DFT results

Q: What does optB88-vdW//r²SCAN+rVV10 give for the reaction N-H* + Si3H8 → N-SiH(SiH3)2* + H2 on amorphous Si2N2O surface terminated with 1.7 NH2, 3.4 OH and 3.4 NH groups per nm² (1.18 nm² cell) (remark: r2SCAN+rVV10 missed its lab check on barriers; its edge-sharing tetrahedra may be unusually reactive; one patch of a glass that a learned potential made; the slab has a lower form)?
A: The activation barrier (from the adsorbed state) is 1.67 eV and the transition-state energy (relative to the separated reactants) is 0.95 eV.

Task: estimate the DFT (PBEsol) result for the step edge parallel to [1-11] between (110) terraces of Mo (molybdenum) (No. 229) (unreconstructed, one layer high, from the vicinal (4 3 -1) surface with terraces 8.9 Å wide, for the Mo atom with 8 neighbours within 3.25 Å).
Answer: outward displacement from the bulk site (normal to the vicinal surface) -0.20 Å, mean change in its bond lengths from the bulk -2.9 % and centre of its occupied d states (relative to the Fermi level) -2.21 eV

Task: estimate the RPBE//rev-vdW-DF2 result for splitting of CoH(PF2)(PF3)* into CoH(PF3)* + PF2* on the mixed aluminum/cobalt-terminated CoAl(110) surface (remark: this method puts whole depositions too far uphill; a ligand is bound by another atom than usual; the program warned about an electronic state).
Answer: reaction energy (each species adsorbed separately) 0.17 eV

Q: What does hybrid DFT (HSE06) give for the complex formed by a native O interstitial and a substitutional Si impurity at the Zr site in monoclinic zirconium oxide (No. 14) (in its lowest form at each charge) (remark: it may have changed its form; not checked against measurements)?
A: The transition level above the valence band top at -2% biaxial strain in the (001) plane (0/-2) is 2.532 eV.

Q: What does scalar-relativistic r²SCAN give for the zinc–hafnium neutral-atom pair in isolation (lowest electronic state found, the interaction energy over the bare nuclei's repulsion) (remark: not checked against measurements; lacks spin-orbit coupling, which matters here)?
A: The screening function (1.6 Å apart) is 0.000605, the screening function (1.8 Å apart) is 0.000303, the screening function (2 Å apart) is 0.000138, the screening function (2.2 Å apart) is 3.97e-05, the screening function (2.4 Å apart) is -1.13e-05 and the screening function (2.6 Å apart) is -3.41e-05.

Task: estimate the RPBE result for a substitutional Mo impurity at the Ta site in rock salt tantalum monocarbide (No. 225) (remark: not checked against measurements).
Answer: relaxation volume -1.4 Å³, slope of the formation energy with tensile biaxial strain in the (001) plane 45 meV/% and slope of the formation energy with tensile strain under uniaxial stress along [100] 19 meV/%

Q: What does transition-state theory on r²SCAN+rVV10 give for the reaction Hf(NMe2)4 → C8H23HfN4* + H* (by C-H scission; Hf(NMe2)4 = tetrakis(dimethylamido)hafnium) at a full inhibitor layer of C6H6 (bound by C6H6 → C6H5* + ½ H2; 2.7 per nm²) on bare W(110) (1.48 nm² cell, gas at 10 Pa) (remark: not checked against measurements; a product has no bond to the surface, and might desorb; assumes that the H is carried off; with estimated vibrations)?
A: The log10 of the net rate per site in s⁻¹, ignoring competing reactions (150 °C) is -13.5, the log10 of the net rate per site in s⁻¹, ignoring competing reactions (250 °C) is -12.2 and the log10 of the net rate per site in s⁻¹, ignoring competing reactions (350 °C) is -11.3.

Task: estimate the DFT (r2SCAN) result for the complex formed by an interstitial H atom and a substitutional B impurity at the Si site in quartz (silicon dioxide) (No. 154) (charge 0, C1 symmetry, local vibrational mode: the 5th highest of 7, in a phonon gap).
Answer: share of the mode's kinetic energy (on an O 0.97 Å from the defect's H) 0.20, share of the mode's kinetic energy (on an O 1.38 Å from the defect's B) 0.14, share of the mode's kinetic energy (on a nearby Si, the highest in share of 4 such) 0.14, share of the mode's kinetic energy (on a nearby Si, the 2nd highest in share of 4 such) 0.14, share of the mode's kinetic energy (on the defect's B) 0.12 and share of the mode's kinetic energy (on an O 1.37 Å from the defect's B, the higher in share of 2 such) 0.06

Q: What does HSE06 on r²SCAN+rVV10 geometries give for an unsupported (110) nanosheet comprising 6 cationic layers of t-Hf0.5Zr0.5O2 (P42/nmc) (indexed on a 3.6 × 3.6 × 5.2 Å cell, Hf and Zr in alternate planes, with 1 NH3 taken up on each face per 26 Å² cell) (remark: not checked against measurements)?
A: The energy of the crystal that it was cut from relative to the bulk monoclinic (P21/c) phase is 124.8 meV per cation.

Task: estimate the hybrid DFT (HSE06) result for Cl on C's site next to interstitial H in 4H-SiC (P63mc) (4H polytype, charge +1, spin 1/2, on the quasi-cubic site of C, about C1 symmetry, nucleus: Cl with 4 Si at 2.21 to 2.51 Å, part of the defect, 2.51 Å from the atom with the most spin).
Answer: net spin on the atom (in its Voronoi cell) 0.023 electrons, net s spin on the atom (in its PAW sphere) 0.008 electrons, net p spin on the atom (in its PAW sphere) 0.006 electrons and net d spin on the atom (in its PAW sphere) 0.003 electrons

Q: What does optB88-vdW//rev-vdW-DF2 give for the CH3N(CH2)CH3 adsorbate on Co(0001) (remark: the same calculation in rev-vdW-DF2 missed its lab check)?
A: The formation energy (against CH4(g), NH3(g) and H2(g)) is 2.05 eV.

Task: estimate the r²SCAN ΔSCF result for an interstitial C atom in beta-silicon nitride (No. 176) (charge +2, atom: Si with 4 N at 1.70 to 1.96 Å and 1 C at 2.04 Å, 2.0 Å from the defect) (remark: such values missed their lab check; the frozen core may make Si's shifts 10 to 20% too large).
Answer: core-level Si 2p binding-energy shift (relative to the perfect crystal) 1.44 eV, initial-state part of the Si 2p shift (relative to the perfect crystal) 1.59 eV and final-state (screening) part of the Si 2p shift (relative to the perfect crystal) -0.15 eV

Q: What does PBE0-D3(BJ) give for the gas-phase reaction Ge2H6 → GeH3 + GeH3?
A: The bond dissociation enthalpy at 298 K is 285.5 kJ/mol and the reaction entropy at 298 K and 1 bar is 161 J/(mol K).

Q: What does r²SCAN-D4/SMD//B3LYP-D4 with no outer waters give for the conversion of singlet distorted octahedral [RuOF3(OH)(H2O)] to singlet trigonal bipyramidal [RuOF3(OH)] in aqueous solution (balanced by liquid water) (remark: not checked against measurements)?
A: The standard Gibbs energy change at 25 °C is 2.0 kJ/mol.

Q: What does rev-vdW-DF2//r²SCAN+rVV10 give for a slab of AlN(0001) passivated with NH2 on ¾ of its uppermost Al atoms and NH3 on the remaining ¼, after one-for-one replacement of NH2 by F to a coverage of 3.0 F/nm² (1.00 nm² cell) (remark: the polar slab has an unscreened field)?
A: The shift of the vacuum level from the unmodified surface (against the potential deep in the slab) is 0.48 eV.

Q: What does PBE0-D3(BJ)//ωB97X-D3(BJ) give for the gas-phase addition OsO4 + NH3 → OsO3(NH2)(OH) (remark: not checked against measurements)?
A: The reaction enthalpy at 298 K is 70.2 kJ/mol.

Q: What does r²SCAN+rVV10 give for rutile TiO2 with 2 Lu for Ti and 1 O vacancy in 16 formula units (lowest arrangement found, stress-free, space group P1) (remark: not checked against measurements; the rutile cell can't hold a distortion that may lower it)?
A: The effective coordination number of Lu is 6, the largest displacement of Lu from its ideal site is 0.17 Å and the largest displacement of O from its ideal site is 0.29 Å.

Task: estimate the HSE06 (partly with r²SCAN force constants) + T-matrix and Boltzmann transport result for a substitutional Mo impurity at the Ga site in GaN (gallium(III) nitride) (charge +1, 2 unpaired electrons, no free-carrier scattering, averaged over directions) (remark: the same calculation in r2SCAN missed its lab check on dopants that give free carriers; the defect's scattering is probably a little low; leaves out scattering by the defect's spin or reorientation; from a small supercell, whose images affect the defect strongly).
Answer: lattice thermal conductivity at 300 K (1e17 defects/cm³) 238 W/(m K), lattice thermal conductivity at 300 K (1e18 defects/cm³) 236 W/(m K), lattice thermal conductivity at 300 K (1e19 defects/cm³) 217 W/(m K), lattice thermal conductivity at 300 K (1e20 defects/cm³) 144 W/(m K) and lattice thermal conductivity at 300 K (1e21 defects/cm³) 59.9 W/(m K)

Q: What does transition-state theory on ωB97M-V//r²SCAN+rVV10 give for HfCl4 adsorbed on a full inhibitor layer of acetylacetone (enol) (bound by Hacac + OH* → C5H7O2* + H2O; 3.1 per nm²) on amorphous Ta2O5 surface with an OH density of 4.7 nm⁻² (1.27 nm² cell) (remark: not checked against measurements; one patch of a glass that a learned potential made; the slab has a lower form; with estimated vibrations)?
A: The Arrhenius activation energy of molecular desorption (250 °C) is 2.01 eV, the log10 of the rate constant of molecular desorption in s⁻¹ (150 °C) is -6.1, the log10 of the rate constant of molecular desorption in s⁻¹ (250 °C) is -1.5 and the log10 of the rate constant of molecular desorption in s⁻¹ (350 °C) is 1.6.

Q: What does transition-state theory on rev-vdW-DF2//r²SCAN+rVV10 give for the reaction [C4H9O3P]H* + MoCl5 → [C4H9O3P]MoCl4* + HCl at a full inhibitor layer of butylphosphonic acid (bound by BuPO3H2 + H* → PC4H10O3* + H2; 5.1 per nm²), less one molecule per cell, on Si(100)-2×1:H, with a single H on every dimer atom (1.18 nm² cell, gas at 10 Pa) (remark: not checked against measurements; from a constrained structure, not a true saddle; the true top may be higher; with estimated vibrations)?
A: The log10 of the net rate per site in s⁻¹, ignoring competing reactions (250 °C) is -3.1, the log10 of the net rate per site in s⁻¹, ignoring competing reactions (400 °C) is -2.4 and the log10 of the net rate per site in s⁻¹, ignoring competing reactions (550 °C) is -1.9.

Q: What does hybrid DFT (HSE06) give for S substitutional at the Se site of freestanding single-layer 2H-WSe2 (remark: not checked against measurements)?
A: The formation energy when neutral (from α-S and solid Se) is -0.39 eV.

Task: estimate the RPBE ΔSCF on r²SCAN+rVV10 geometries result for a Br atom (bonded to 3 Ru of the surface; one of 2 alike) of reacted Br2 (split into 2 × Br (on Ru)) on adsorbate-free Ru (0001) facet (coverage 0.99 per nm²) (remark: other products may be lower).
Answer: core-level Br 3d5/2 binding energy (from the Fermi level, calibrated to one measured line) 69.39 eV

Q: What does r²SCAN+rVV10 give for aluminum adatom on free-standing single-layer 1T-ZrSe2 (remark: a shallow level, mostly set by the cell's size; depends on the cell's size; such values missed their lab check)?
A: The transition level above valence band (+1/0) is 0.66 eV, the transition level below conduction band (+1/0) is 0.18 eV and the transition level relative to the vacuum level (+1/0) is -5.33 eV.

Task: estimate the HSE06 on r²SCAN+rVV10 geometries result for Hf-for-Al substitution at the (21-30) 180° domain wall of wurtzite-structure AlN (an IDB* with a kink every 2½ cells, whose step moves those kinks, at -2% biaxial strain across the polar axis, charge +1, one defect per 81 Å² of wall) (remark: not checked against measurements; uncorrected for its images' field, which can attract the wall).
Answer: binding energy to the wall (positive if they attract) 0.022 eV and size of its energy difference between the two domains 0.000 eV

Task: estimate the B2GP-PLYP-D3(BJ)//ωB97X-D3(BJ) result for the unimolecular decomposition of B2Cl4(g) to BCl2BCl(g) and Cl(g) (parent molecule: diboron tetrachloride) (remark: not checked against measurements).
Answer: bond dissociation energy at 0 K 4.69 eV

Task: estimate the BEEF-vdW on rev-vdW-DF2 geometries result for an ordered monolayer of the carboxylic acid C9H18O2 (R-COOH → RCOO* + ½ H2, R = octyl) on bare Ag(111) (3.97 molecules per nm², 2 per cell) (remark: not checked against measurements).
Answer: reaction energy per molecule (from the uncoated surface and the gas, negative if favourable) -0.56 eV and work function of the uncoated surface 4.67 eV

Task: estimate the r²SCAN+rVV10 result for a capacitor at V = 0 (film: wurtzite Al0.67Sc0.33N (0001), both electrodes: CoSi2 (111) with Si termination) (8 cation planes thick, ordered alloy with zigzag chains of the rarer cation, fluorite-type CoSi2 strained to fit the film, abrupt single-domain model, planes counted from the interface that the polarization points away from) (remark: not checked against measurements; an electrode reconstructed).
Answer: out-of-plane polar cation-anion offset in cation plane 7 0.50 Å and out-of-plane polar cation-anion offset in cation plane 8 0.55 Å

Task: estimate the RPBE ΔSCF on r²SCAN+rVV10 geometries result for a C atom (bonded to H, C and N, and to Rh of the surface; one of 2 alike) of intact adsorbed pyrrole on adsorbate-free Rh (111) facet (coverage 1.01 per nm²) (remark: not checked against measurements).
Answer: core-level C 1s binding-energy shift (relative to C bonded to H, N and C in gaseous pyrrole, after adding the adsorbate-free surface's work function) -0.40 eV

Task: estimate the r²SCAN+rVV10 result for the 8-formula-unit anatase TiO2 supercell with 3 Ce substituted for Ti (one quasi-random cell, stress-free, space group P1) (remark: not checked against measurements; the anatase cell is probably only metastable; the anatase cell is partly reconstructed; functionals give different forms of the anatase cell).
Answer: shortest lattice constant 3.534 Å, middle lattice constant 3.804 Å, longest lattice constant 11.032 Å, volume per formula unit 36.38 Å³ and largest displacement from an ideal site 1.59 Å

Q: What does scalar-relativistic r²SCAN give for the germanium–tin neutral-atom pair in isolation (lowest electronic state found)?
A: The highest occupied orbital energy (2.2 Å apart) is -4.99 eV.

Task: estimate the r²SCAN on r²SCAN+rVV10 geometries result for a Si atom (bonded to O and 3 C) of intact adsorbed SiMe3(OMe) on Ir(111)-(2×2) with 0.25 ML of O in fcc sites (coverage 0.98 per nm²) (remark: a bond of the surface opens).
Answer: Bader charge of Si (ground state) 2.88 e, Bader charge of Si (with the core hole, counting its charge) 2.20 e and adsorbate's gain of Bader electrons with the core hole (which overstates the charge transfer) 0.32

Task: estimate the DFT (r2SCAN) result for an unsupported (112) film with a thickness of 0.68 nm, made of NbAs (niobium arsenide) (No. 109) (6 atomic layers, unlike faces with the top one Nb-terminated) (remark: magnetic here, unlike the bulk, perhaps spuriously; functionals differ widely on its moments).
Answer: largest atomic magnetic moment 0.94 μB, lowest atomic magnetic moment (negative if opposed to the largest) -0.06 μB and net sum of the atomic magnetic moments (per 12-atom cell) 3.14 μB